compound & functional & interfacial work of separation [J m⁻²] & minimum distance across the interface d_min [Å] & interface dipole potential [eV] \\
\hline
Fm-3m LiF(100) on I-42d AgInTe2(001) & r2SCAN+rVV10 & 0.121 & 3.19 & -0.117 \\